formula & system & theory & remark & reaction energy per molecule (from the uncoated surface and the gas, negative if favourable) [eV] & reaction energy per area (from the uncoated surface and the gas, negative if favourable) [eV/nm²] \\
\hline
clean (10-10) facet of AlN & ordered monolayer of the carboxylic acid C12H25NO2 (R-COOH → RCOO* + H*, R = 11-aminoundecyl, H* on a surface anion), 3.24 molecules per square nanometre, with 1 in the computational cell & rev-vdW-DF2 & not checked against measurements & -5.43 & -17.6 \\